Within r²SCAN, an O atom (bonded to 3 In and 1 Ga; 3.81 Å from the defect) at interstitial H (charge -1; as H on metal; nearest metals In at 1.9 Å, In at 1.9 Å, In at 2.4 Å, In at 3.1 Å and In at 3.2 Å) in a-InGaO (In:Ga = 3:1) (remark: not checked against measurements; a learned potential made the glass; usually not the lowest form at this charge; without the cell's charged background, about 0.2 eV higher per unit of positive charge; with the core hole its sign may differ) is found to have an O 1s BE shift (initial state only) vs. mean O BE of the defect-free film of 0.11 eV and an initial-state O 1s core-level binding energy shift relative to the same atom in the defect-free structure of -0.29 eV.
Within r²SCAN, an O atom (bonded to 1 In and 2 Ga; 3.14 Å from the defect) at an O vacancy holding one H (charge -1; as H on metal; the missing O was bonded to 2 Ga and 1 Zn; nearest metals Ga at 1.5 Å, Ga at 1.5 Å, Zn at 2.0 Å, Zn at 3.8 Å and In at 3.8 Å) in glassy InGaZnO4 (remark: not checked against measurements; a learned potential made the glass; metals trap two of the electrons, and in HSE06 such forms are almost never as stable as charge +1; without the cell's charged background, about 0.2 eV higher per unit of positive charge; with the core hole its sign may differ) is found to have an O 1s BE shift (initial state only) vs. mean O BE of the defect-free film of 0.40 eV and an initial-state O 1s core-level binding energy shift relative to the same atom in the defect-free structure of 0.04 eV.
Within r²SCAN, an O atom (bonded to 1 In and 3 Zn; 3.07 Å from the defect) at an O vacancy with one H 3.0 Å away (charge -1; as H on metal; the missing O was bonded to 1 In and 3 Zn; the metals nearest to the vacant site are Zn at 1.4 Å, Zn at 1.5 Å, In at 2.1 Å, Zn at 2.5 Å and Zn at 3.2 Å) in a-InZnO (In:Zn = 1:3) (remark: not checked against measurements; a learned potential made the glass; it may ionize in a larger cell; metals trap two of the electrons, and in HSE06 such forms are almost never as stable as charge +1; without the cell's charged background, about 0.2 eV higher per unit of positive charge; with the core hole its sign may differ) is found to have an O 1s BE shift (initial state only) vs. mean O BE of the defect-free film of 0.21 eV and an initial-state O 1s core-level binding energy shift relative to the same atom in the defect-free structure of -0.07 eV.
Within r²SCAN, an O atom (bonded to 2 Ga and 1 Zn; 3.82 Å from the defect) at interstitial H (charge -1; as H on metal; nearest metals Zn at 1.7 Å, Zn at 1.8 Å, Ga at 3.1 Å, Zn at 3.1 Å and Ga at 3.2 Å) in amorphous In-Ga-Zn oxide (In:Ga:Zn = 3:2:1) (remark: not checked against measurements; a learned potential made the glass; usually not the lowest form at this charge; without the cell's charged background, about 0.2 eV higher per unit of positive charge; with the core hole its sign may differ) is found to have an O 1s BE shift (initial state only) vs. mean O BE of the defect-free film of 0.25 eV and an initial-state O 1s core-level binding energy shift relative to the same atom in the defect-free structure of -0.07 eV.